Computed values

Crystal; Space group; Functional; Result
orthorhombic Au₂Cu₃Pt; Cmmm; r2SCAN; "stiffness matrix element C11 239 GPa; stiffness matrix element C12 138 GPa; stiffness matrix element C13 161 GPa; stiffness matrix element C22 239 GPa; stiffness matrix element C23 161 GPa; stiffness matrix element C33 189 GPa"
OsOBrCl; Imm2; r2SCAN+rVV10; "hole mass along the b-axis 0.15 mₑ; hole effective mass along c 9.0 mₑ; a-axis hole effective mass 10 mₑ"
tetragonal PdRhSrGe₂; I4̄m2; r2SCAN; "R(450 nm) 39 %; R(550 nm) 41 %; R(633 nm) 50 %; R(650 nm) 51 %"
Rb2TlCrBr6; P21/c; r2SCAN+U+rVV10; magnetic moment 0.00 μ_B/atom
triclinic Hf₂ON₂; P1; r2SCAN; "hole effective mass m_h* at 9° from the b* axis 0.91 mₑ; hole effective mass m_h* at 9° to the [101̄] axis 1.2 mₑ; hole effective mass m_h* at 13° to the [101] axis 5.9 mₑ"
Zr3Pd2CuAl3; P-62m; r2SCAN; "zirconium 4d occupation number per atom 3.0; Zr 4d-band center vs. E_F (occupied states) -2.47 eV; palladium 4d occupation number per atom 9.1; Pd 4d-band center vs. E_F (occupied states) -4.19 eV; copper 3d occupation number per atom 9.7; Cu 3d-band center vs. E_F (occupied states) -4.17 eV"
NaRhCl4; C2/c; r2SCAN+rVV10; "rhodium 4d occupation number per atom 7.6; occupied Rh 4d band center relative to the valence band maximum -2.11 eV; chlorine 3p occupation number per atom 5.4; occupied Cl 3p band center relative to the valence band maximum -2.67 eV"
monoclinic Mo₂Sm₂C₃; C2/m; r2SCAN; "ħω_p 2.51 eV; √⟨v_F²⟩ 2.96 ×10⁵ m/s; resistivity–mean free path product (ρλ) 25.2 ×10⁻¹⁶ Ω m²; lowest plasma frequency ω_p 2.22 eV; ω_p,max 2.67 eV; ρλ product along the best axis 22.6 ×10⁻¹⁶ Ω m²"
Sc4Ag2InGa; R-3m; r2SCAN; "absorptive part of the interband relative permittivity at 0.5 eV 74; absorptive part of the interband relative permittivity at 0.75 eV 25; absorptive part of the interband relative permittivity at 1 eV 19; absorptive part of the interband relative permittivity at 1.25 eV 18; absorptive part of the interband relative permittivity at 1.5 eV 18; absorptive part of the interband relative permittivity at 2 eV 15"
Ca2Au5Zn5; Pmmm; r2SCAN; bulk elastic modulus 93 GPa
tetragonal Pd₁₂NbTi₃; P4/mmm; r2SCAN; magnetic moment 0.00 μ_B/atom
Ag10Ge4O13; P-1; r2SCAN; "average Ag Bader charge 0.61 e; average Ge Bader charge 2.42 e; average O Bader charge -1.22 e"
monoclinic C₅H₅CuIN₃O₂; P2₁/c; r2SCAN+rVV10; "distance to the convex hull 340 meV atom⁻¹; cohesive energy 4.60 eV atom⁻¹; ρ_calc 2.71 g/cm3; heat of formation with spin-orbit effects included -0.132 eV atom⁻¹"
Sc2Rh4GaAl; P4/mmm; r2SCAN; "scandium 3d occupation number per atom 1.8; Sc 3d-band center vs. E_F (occupied states) -3.04 eV; rhodium 4d occupation number per atom 8.4; Rh 4d-band center vs. E_F (occupied states) -3.04 eV; gallium 4s occupation number per atom 1.2; Ga 4s-band center vs. E_F (occupied states) -7.39 eV"
rhombohedral W₂Zn₂SrRa₃O₁₂; R3m; r2SCAN shifted to the HSE06 gap; "direct-transition absorption onset at α = 1 × 10⁴ cm⁻¹ 4.76 eV; theoretical E_onset − E_g 0.29 eV; direct-transition absorption onset at α = 10 × 10⁴ cm⁻¹ 4.91 eV; direct optical absorption coefficient α at λ = 589 nm 0.00 per μm; ideal solar cell efficiency for a 0.5 μm thick absorber with direct absorption only 0.0 %"
Sr2PdSnO6; P21/c; r2SCAN; "average Sr Bader charge 1.63 e; average Pd Bader charge 1.52 e; average Sn Bader charge 2.55 e; average O Bader charge -1.22 e"